SnGe$_3$ (R-3), (10-10) face, 9.0 Å film | GGA-PBEsol | WF 4.41 eV
LaPdAuSn2 (P21/m), (010) surface, 9.2 Å film | HISS+SOC | WF 4.26 eV
TaNb$_2$C$_3$ (P4/nmm), (100) face, 7.9 Å film | r2SCAN+SOC | WF 3.77 eV
TaSnSe$_2$ (P6$_3$/mmc), (11-20) face, 6.8 Å film | r²SCAN (remark: doubtful) | WF 4.36 eV